Simulation summary

1. ReMoS<sub>3</sub>Se in P3m1, No. 156, at a pressure of 6 GPa: rev-vdW-DF2 net magnetic moment 0.0 μB/atom
2. MoTl<sub>4</sub>S<sub>4</sub> in P-43m, No. 215: HSEsol (remark: doubtful) net magnetic moment 0.2 μB/atom
3. ThCr2Ge2 in I4/mmm, at 7.5 GPa: r2SCAN+rVV10 net magnetic moment 0.0 μB/atom
4. Au<sub>4</sub>V in C2/m, No. 12, [010], [100] shear strain component = +1.2%: r²SCAN net magnetic moment 0.0 μB/atom; vs observed: unstrained Au4V (Ni4Mo type, I4/m): saturation moment per atom = 0.184 μB
5. Ti<sub>2</sub>TaSe<sub>6</sub> in C2/m, No. 12, cell parameters taken from TaSn<sub>2</sub>Se<sub>6</sub>: PBEsol net magnetic moment 0.1 μB/atom
6. Ni4Pd3 in I4/mmm, on the lattice of Ni4Ag3: BEEF-vdW net magnetic moment 0.5 μB/atom
7. CoFe<sub>2</sub> in P-3m1, No. 164, +2.4% biaxial strain parallel to (0001): vdW-DF2 net magnetic moment 2.3 μB/atom
8. rhombohedral KDyTe2 in R-3m: r²SCAN net magnetic moment 1.2 μB/atom
9. Sn<sub>2</sub>InCo<sub>3</sub> in P4mm, No. 99: LDA net magnetic moment 0.6 μB/atom
10. BaFeGeO6 in P312, on the lattice of BaRuGeO6: TASK net magnetic moment 0.2 μB/atom
11. Al<sub>5</sub>Ni<sub>4</sub>Co in P3m1, No. 156, -3.6% (0001) biaxial strain, out-of-plane dimension fixed: r²SCAN net magnetic moment 0.2 μB/atom
12. In<sub>5</sub>Fe<sub>2</sub>Zr in I4/mmm, No. 139: r²SCAN net magnetic moment 0.6 μB/atom
13. CoAg<sub>4</sub> in Ibam, No. 72, -0.75% uniaxial deformation along [100]: HSE06 net magnetic moment 0.4 μB/atom
14. Sn<sub>2</sub>Fe<sub>3</sub>Ge in P6/mmm, No. 191, ↑↑↓ spin order: PBEsol (remark: doubtful) net magnetic moment 0.0 μB/atom
15. NiCo<sub>4</sub>Rh in P3m1, No. 156: PBEsol net magnetic moment 1.3 μB/atom
16. Al<sub>2</sub>MnV in P4/mmm, No. 123: PBEsol net magnetic moment 0.6 μB/atom
17. CaMnSb2 in P4/nmm, +1.5% biaxial strain in the (001) plane: r²SCAN net magnetic moment 0.0 μB/atom
18. AmOCl in P4/nmm, No. 129, +1.5% uniaxial deformation along [110]: HSE06 net magnetic moment 2.0 μB/atom
19. Ru<sub>2</sub>Sr<sub>3</sub>O<sub>7</sub> in I4/mmm, No. 139, -1% biaxial strain parallel to (110): HSE06 net magnetic moment 0.3 μB/atom
20. Mo<sub>4</sub>TaCo in Cmmm, No. 65: PBEsol+SOC net magnetic moment 0.3 μB/atom
21. Sn<sub>6</sub>Mn in Cmcm, No. 63: r²SCAN net magnetic moment 0.5 μB/atom
22. Ti2FeNi9 in P4/mmm: HISS net magnetic moment 0.5 μB/atom
23. Ni<sub>5</sub>Ge in C2/m, No. 12, +2% (100) biaxial strain, out-of-plane dimension fixed: PBEsol net magnetic moment 0.1 μB/atom
24. InFe<sub>4</sub>Ti in F-43m, No. 216, +1.6% biaxial strain parallel to (111): OFR2 (remark: doubtful) net magnetic moment 1.1 μB/atom
25. AlMn<sub>3</sub>B<sub>4</sub> in Pmmm, No. 47, +2% biaxial strain parallel to (001): LDA net magnetic moment 0.2 μB/atom
26. Pb2YFe3O8 in P4/mmm, on the lattice of Ba2YFe3O8: HSE06 net magnetic moment 1.1 μB/atom
27. GeRhF<sub>6</sub> in R-3, No. 148: PBEsol net magnetic moment 0.1 μB/atom
28. PtCo<sub>2</sub> in Cmcm, No. 63, two-up, two-down spin sequence: PBEsol net magnetic moment 0.0 μB/atom
29. CrGeF<sub>4</sub> in C2/c, No. 15, at a pressure of 3 GPa: r²SCAN net magnetic moment 0.7 μB/atom
30. Ir<sub>2</sub>CoSi<sub>4</sub> in C2/m, No. 12: r²SCAN net magnetic moment 0.1 μB/atom
31. Co<sub>5</sub>Cr in Cmmm, No. 65, cell parameters taken from CrRh<sub>5</sub>: PBEsol net magnetic moment 1.7 μB/atom
32. Ni<sub>3</sub>Co in P-6m2, No. 187: HSE06 net magnetic moment 1.1 μB/atom; vs observed: Ni3Co (Fm-3m): saturation moment per atom = 0.9 μB (extrapolated to 0 K and infinite field, magnetic induction)